Simulation summary

| formula | symmetry | functional | remark | formation energy [eV per atom] | observed |
|---|---|---|---|---|---|
| AgNi2IO6 | R3 | r2SCAN | not the ground state | -0.63 | - |
| cadmium pyroniobate | C2/m | PBEsol | - | -2.15 | - |
| TiS2O6 | P-3m1 | RPA@r2SCAN | - | -1.75 | - |
| HgAsP | R3m | r2SCAN | - | 0.04 | - |
| rocksalt yttrium nitride | - | MACE-MPA-0 (machine-learned potential) | - | -1.75 | formation enthalpy = -71.5 kcal/mol (fcc, 298 K) |
| Cd3SnO | Pm-3m | AM05 | doubtful: it includes the strain energy of another functional's geometry | -0.11 | - |
| Pd2GeS6 | C2/m | LDA | doubtful: it includes the strain energy of another functional's geometry | -0.46 | - |
| GeZr3SnO10 | R3m | SCAN+rVV10 | doubtful: it includes the strain energy of another functional's geometry | -2.86 | - |
| Sc2HfIn | P4/mmm | RPA@r2SCAN | - | -0.24 | - |
| Ti3MoIr2 | P-3m1 | AM05 | doubtful: it includes the strain energy of another functional's geometry | -0.76 | - |
| Sc6S2OSe6 | Imm2 | r2SCAN | - | -1.88 | - |
| DyCo3B2 | P6/mmm | PET-OMat-S (machine-learned potential) | - | -0.49 | - |
| Nb4Ru2Mo3 | P-3m1 | HSE06 | doubtful: it includes the strain energy of another functional's geometry | -0.26 | - |
| In5AlP6 | Pm | vdW-DF | doubtful: it includes the strain energy of another functional's geometry | -0.29 | - |
| Ta3TiC2Pb2 | P3m1 | RPA@r2SCAN | - | -0.38 | - |
| TaMo3Rh2Co2 | Fmm2 | PET-OMat-S (machine-learned potential) | - | -0.12 | - |